DFT results

Task: estimate the RPBE result for B at the Σ11 (113) symmetric tilt boundary about [1-10] in fcc Ir (1.17 solute atoms per nm²) (remark: the same calculation in r2SCAN missed its lab check).
Answer: energy change on moving the solute from its most stable bulk Ir site to the most stable segregation site (negative if bound) -1.04 eV